Computed values

[r2SCAN with HSE06 band edges] orthorhombic copper cadmium germanium selenide (Pmn21, #31), copper vacancy: transition level above valence band (0/-1) = 0.05 eV, transition level below conduction band (0/-1) = 0.89 eV
[r2SCAN+rVV10 with HSE06 band edges] hexagonal hafnium(IV) sulfide (P63/mmc, #194), interstitial lithium atom: transition level above valence band (+1/0) = 1.85 eV, transition level below conduction band (+1/0) = 0.03 eV
[DD-RSH-CAM] orthorhombic Cd4Te3S (Pmm2, #25), interstitial hydrogen atom: transition level above valence band (+1/-1) = 1.50 eV, transition level below conduction band (+1/-1) = 0.20 eV
[HSE06] zircon lutetium vanadate, vanadium vacancy (remark: further charges may be stable): transition level above valence band (+2/+1) = 1.58 eV, transition level below conduction band (+2/+1) = 2.90 eV, transition level above valence band (+1/-1) = 3.23 eV, transition level below conduction band (+1/-1) = 1.25 eV, transition level above valence band (-1/-3) = 3.97 eV, transition level below conduction band (-1/-3) = 0.50 eV
[r2SCAN with HSE06 band edges] V2Te2O9 (P21/c), interstitial H: transition level above valence band (+1/0) = 2.10 eV, transition level below conduction band (+1/0) = 1.13 eV
[DD-RSH-CAM] BeSeO3·H2O (P212121), Li on Be's site: transition level above valence band (+1/0) = 2.06 eV, transition level below conduction band (+1/0) = 6.84 eV, transition level above valence band (0/-1) = 2.47 eV, transition level below conduction band (0/-1) = 6.43 eV
[HSE06] monoclinic aluminium orthovanadate (C2/m, #12), interstitial hydrogen atom: transition level above valence band (+1/0) = 2.31 eV, transition level below conduction band (+1/0) = 1.56 eV
[DD-RSH-CAM] tetragonal BeCd4S5 (I-4, #82), cadmium self-interstitial (remark: further charges may be stable): transition level above valence band (+2/+1) = 2.64 eV, transition level below conduction band (+2/+1) = 0.50 eV, transition level above valence band (+1/0) = 2.79 eV, transition level below conduction band (+1/0) = 0.35 eV
[HSE06] Rb2MoO2F4 (Ama2), F vacancy, site 8c at 0.07 0.38 0.74: transition level above valence band (+1/0) = 4.22 eV, transition level below conduction band (+1/0) = 0.89 eV
[r2SCAN+rVV10 with HSE06 band edges] wurtzite aluminium antimonide (P63mc, #186), interstitial hydrogen atom: transition level above valence band (+1/-1) = 0.42 eV, transition level below conduction band (+1/-1) = 1.22 eV
[HSE06] monoclinic Sn2Be2As3P (C2, #5), beryllium vacancy: transition level above valence band (+2/+1) = 0.42 eV, transition level below conduction band (+2/+1) = 0.95 eV, transition level above valence band (-1/-2) = 0.50 eV, transition level below conduction band (-1/-2) = 0.87 eV
[HSE06] Ag2MgSiS4 (I-4), Al on Mg's site (remark: further charges may be stable): transition level above valence band (+1/0) = 2.87 eV, transition level below conduction band (+1/0) = 0.06 eV